Computed values

DFT (r2SCAN) gives Sc4ZnGaO [Cmcm] a ħω_p of 1.82 eV, a root-mean-square Fermi velocity of 2.21 ×10⁵ m/s, a λ × ρ_0 of 36.4 ×10⁻¹⁶ Ω m², a min. plasma freq. of 1.67 eV, a max. plasma freq. of 1.91 eV and a ρλ product along the best axis of 33.0 ×10⁻¹⁶ Ω m².